{"formula": "LuAg3Sc2S6", "sg": "P-31m", "xc": "r²SCAN", "clamped-ion dielectric permittivity ε(∞)": 8.66}